Crystal; Space group; Case; Functional; Remark; Substitution energy [eV]
ZnAlSiN3; #1; lead incorporated on the aluminum sublattice, 1 of 6 replaced; PBEsol; doubtful: it relaxed to a cell whose proportions differ from the given one's by over 8%; 6.6